Simulation summary

We ran PBEsol on IrAu8 (I4/mmm) and found that its DOS within ~0.4 eV of EF is 0.552 states/eV per atom, its modulus of rigidity (Hill average) is 25.53 GPa, its E_VRH is 73.33 GPa, its elastic stiffness coefficient c11 is 236.4 GPa, its elastic stiffness coefficient c12 is 156.4 GPa and its elastic stiffness coefficient c13 is 182.1 GPa. When Co2ZrTi2Ge4 (C2/m) is calculated with mBEEF, the DOS within ~0.4 eV of EF is 0.620 states/eV per atom. We ran r2SCAN+SOC on a neutral Ga-on-Ti antisite (14-fold site) in Ti6Ga2N (P4/mmm) (36-atom cell) and found that its DOS within ~0.4 eV of EF is 0.962 states/eV per atom. We ran optB86b-vdW on the point defect Al_Sn (5-fold site) in Sr2Rh4ZnSn3 (P-4m2) (16.7% Al) and found that its DOS within ~0.4 eV of EF is 0.465 states/eV per atom. We ran HSE06 on the point defect Be_Cr (12-fold site) in delta-chromium metal (1 in 32) and found that its DOS within ~0.4 eV of EF is 0.463 states/eV per atom. When the neutral point defect Ir_Sb (4-fold site) in Sr2IrRh4Sb3 (P-4m2) (30-atom cell) is calculated with r2SCAN, the DOS within ~0.4 eV of EF is 0.745 states/eV per atom. We ran HSE06 on the neutral point defect V_Au in TiAu2Sn (P4/mmm) (32-atom cell) and found that its DOS within ~0.4 eV of EF is 0.542 states/eV per atom. We ran BEEF-vdW on the neutral point defect Al_Ru in RuPtZnAl (F-43m) (32-atom cell) and found that its DOS within ~0.4 eV of EF is 0.265 states/eV per atom. We ran rVV10 on MoNbSe4 (Pmma) and found that its DOS within ~0.4 eV of EF is 0.620 states/eV per atom, its modulus of rigidity (Hill average) is 23.99 GPa, its E_VRH is 61.46 GPa, its frequency of the highest optical mode at Γ in the computed cell is 301.1 cm⁻¹ and its Voigt-Reuss-Hill Poisson ratio ν_VRH is 0.281. When Au6CuSn12 (R-3) is calculated with r2SCAN (remark: doubtful), the DOS within ~0.4 eV of EF is 0.373 states/eV per atom. We ran PBEsol on Cu9GaAl2 (P4/mmm) and found that its DOS within ~0.4 eV of EF is 0.291 states/eV per atom. When the neutral point defect O_i in ordered TaW1.5Mo1.5 (Pmm2) (32-atom cell) is calculated with r2SCAN+D3(BJ)-ATM, the DOS within ~0.4 eV of EF is 0.454 states/eV per atom. We ran r2SCAN on the point defect Ge_Ga in Ti3GaCN (P-3m1) (1 in 8) and found that its DOS within ~0.4 eV of EF is 0.391 states/eV per atom. When the point defect Ni_Co (site 2 of 3) in NbCo5Al4 (P4/mmm) (1 in 20) is calculated with PBEsol, the DOS within ~0.4 eV of EF is 0.493 states/eV per atom. We ran r2SCAN on the neutral point defect V_Pd in Pt6PdSn (P4/mmm) (32-atom cell) and found that its DOS within ~0.4 eV of EF is 0.931 states/eV per atom. We ran LDA on Ir2MgAl (P4/mmm) and found that its DOS within ~0.4 eV of EF is 0.384 states/eV per atom. When Zr2TiIn (P4/mmm) is calculated with HSE06, the DOS within ~0.4 eV of EF is 0.795 states/eV per atom. When MnFe3Co3 (Fmm2) is calculated with r2SCAN, the DOS within ~0.4 eV of EF is 0.626 states/eV per atom, the spin polarisation near the Fermi level is -17.42 % and the largest single-site spin moment (m_max) is 2.773 μ_B. When Rh substituting for Pt in Pt2Sn3 (P63/mmc) (25% Rh) is calculated with vdW-DF-cx, the DOS within ~0.4 eV of EF is 0.350 states/eV per atom. When the point defect Nb_Ta in TaCu2 (P6/mmm) (1 in 12) is calculated with r2SCAN, the DOS within ~0.4 eV of EF is 0.315 states/eV per atom. When the neutral point defect C_i in AuAl7 (Fm-3m) (64-atom cell) is calculated with optB88-vdW, the DOS within ~0.4 eV of EF is 0.366 states/eV per atom. When CdSnSeTe (R3m) is calculated with r2SCAN+D3(BJ), the DOS within ~0.4 eV of EF is 0.137 states/eV per atom. When WMo2ReSe8 (Pm) is calculated with rev-vdW-DF2, the DOS within ~0.4 eV of EF is 0.478 states/eV per atom. When NbMo3S4Se4 (P-6m2) is calculated with HSE06+D3(BJ), the DOS within ~0.4 eV of EF is 0.172 states/eV per atom, the modulus of rigidity (Hill average) is 49.16 GPa, the E_VRH is 119.4 GPa, the elastic stiffness coefficient c11 is 222.7 GPa, the elastic stiffness coefficient c12 is 59.98 GPa and the elastic stiffness coefficient c13 is 14.21 GPa.